DFT results

TM gives the Pb_{Sr} defect (10-fold site) in SRO in C2221 (on 1 of 8 sublattice sites) (remark: doubtful: it includes the strain energy of another functional's geometry) a substitution energy E_sub of 4.2 eV.
HSE06 gives the Cu_{Ti} defect (15-fold site) in titanium germanide Ti5Ge3 in P63/mcm (on 1 of 20 sublattice sites) a substitution energy E_sub of 1.9 eV.
PET-OMat-S (machine-learned potential) predicts that the Pt_{Ta} defect in 2Ha-tantalum diselenide (on 1 of 8 sublattice sites) (remark: doubtful: it includes the strain energy of another functional's geometry) has a substitution energy E_sub of 1.9 eV.
WC predicts that Br substituting for I in Cs2ScTlI6 in R-3 (1 in 18) (remark: doubtful: it includes the strain energy of another functional's geometry) has a substitution energy E_sub of -0.6 eV.
mBEEF gives the Bi_{Sn} defect in tin antimonide SnSb11 in P3m1 (on 1 of 4 sublattice sites) (remark: doubtful: it includes the strain energy of another functional's geometry) a substitution energy E_sub of 0.0 eV.
rVV10 predicts that the Cd_{Sb} defect in SnSbAs2 in R3m (on 1 of 7 sublattice sites) has a substitution energy E_sub of 0.2 eV.
PBEsol gives the Cu_{Ag} defect (10-fold site) in intermetallic Ba5Ag3 in Fmmm (on 1 of 12 sublattice sites) a substitution energy E_sub of 0.8 eV.
r2SCAN predicts that the N_{C} defect (site 2 of 2) in hafnium titanium aluminum carbide Hf4Ti2Al3C3 in C2/c (on 1 of 6 sublattice sites) (remark: doubtful) has a substitution energy E_sub of -1.8 eV.
optPBE-vdW gives Ge substituting for Ga in Zr6CuGa2 in P31m (1 in 12) (remark: doubtful: it includes the strain energy of another functional's geometry) a substitution energy E_sub of -0.7 eV.
PBEsol predicts that As substituting for Si in Hf2Si in I4/mcm (1 in 8) has a substitution energy E_sub of -0.3 eV.
r2SCAN gives Si substituting for Al in Ti4Al3 in Cmmm (1 in 12) a substitution energy E_sub of -0.5 eV.
r²SCAN+SOC gives Ag substituting for Au (6-fold site) in Au7InSn2Sb2 in Fmmm (1 in 14) (remark: doubtful: it includes the strain energy of another functional's geometry) a substitution energy E_sub of 0.6 eV.
vdW-DF-cx predicts that the Ir_{Fe} defect in lithium lanthanum iron oxide LiLa2FeO6 in R-3 (on 1 of 4 sublattice sites) (remark: not the ground state; doubtful: it includes the strain energy of another functional's geometry) has a substitution energy E_sub of 2.2 eV.
PET-OMat-S (machine-learned potential) predicts that Al substituting for Zn in CdZnO2 in P-4m2 (1 in 8) has a substitution energy E_sub of -3.5 eV.
mBEEF predicts that the Cu_{Ca} defect in calcium manganese fluoride CaMnF6 in R-3 (on 1 of 4 sublattice sites) (remark: doubtful: it includes the strain energy of another functional's geometry) has a substitution energy E_sub of 8.2 eV.
optB86b-vdW gives the Au_{Ni} defect in intermetallic Ru3Ni in P-6m2 (on 1 of 9 sublattice sites) (remark: doubtful: it includes the strain energy of another functional's geometry) a substitution energy E_sub of 0.5 eV.